Computed values

When the hexagonal ZrAuCu(11-20) surface (P-6m2, hexagonal) (t_film = 13.4 Å) is calculated with HISS (remark: doubtful: it includes the strain energy of another functional's geometry), the surface energy is 1.98 J/m2.